Simulation summary

With HSE, we obtain for N substituting for O near the a-HfO<sub>2</sub>/a-In<sub>3</sub>GaZn<sub>2</sub>O<sub>8</sub> interface (0.5 Å into the amorphous In3GaZn2O8 from interface 1, at a site bonded to 1 Ga + 1 Hf + 1 Zn, Fermi level at the VBM of amorphous In3GaZn2O8, against N2 molecules and O2 molecules) (remark: one site in one model; includes a wider rearrangement of the stack; not converged with the cell's size; its depth differs with its charge; not checked against measurements) a ΔE<sub>f</sub>, charge state +4 of -0.98 eV.